- Ba2CaB2N4 (space group R-3m), (10-11) surface: r2SCAN+rVV10 γ_surf 0.9 J/m²
- Na6WO4(O2)2 (space group P2_1/m): r2SCAN mean atomic volume 15 Å^3/atom
- Mg23Cd7AuGaO32 (space group Cm): r2SCANh computed SOC-corrected band gap 2.43 eV, mass density 4.32 g/cc, formation energy with respect to competing phases 129 meV/atom
- CaCdZn2F8 (space group I-4): r2SCAN total magnetic moment per atom 0.0 μ_B/atom
- Lu2AgZn (space group Fm-3m): r2SCAN shear modulus μ 38 GPa, elastic modulus 98 GPa
- Sr2GeVO6 (space group I4/mmm): r2SCAN+U total magnetic moment per atom 0.0 μ_B/atom
- Ti7WN8 (space group Fm-3m): r2SCAN computed band gap 0.0 eV
- Cs24Sn7As2Te22Se (space group P1), spin polarization neglected: HSEsol E_form -0.9 eV/atom
- CuAlI4 (space group P-43n): r2SCAN+rVV10 E_form -0.5 eV/atom
- Ca3HfSnO7 (space group Cc): r2SCAN mean atomic volume 13 Å^3/atom
- AcPdTl (space group P6_3/mmc): r2SCAN mass density 10.86 g/cc, cohesive energy 3.88 eV/atom, DOS at the Fermi level 0.722 per eV per atom
- Cu2NiMn3O8 (space group Cm): r2SCAN+U E_form -1.5 eV/atom